Simulation summary

Q: What does MACE-MPA-0 (machine-learned potential) give for Ti3NiPd2Ge3 [Amm2] (+3% uniaxial strain along [100])?
A: The energy relative to the unstrained cell is 4.942 meV/atom and the uniaxial stress, positive in tension is 3.592 GPa.

Q: What does r2SCAN+D4 give for cubic spinel CdIn2O4 (uniaxially strained by -0.5% along [001])?
A: The energy relative to the unstrained cell is 0.090 meV/atom and the uniaxial stress, positive in tension is -0.415 GPa.